PBEsol+DMFT predicts that TaRh<sub>5</sub> in No. 65 has a calculated energy gap of 0.0 eV.
HSE06 predicts that Cr<sub>3</sub>GaC<sub>2</sub> in No. 194 (+1% uniaxial deformation along [11-20], cell otherwise fixed) has a calculated energy gap of 0.0 eV.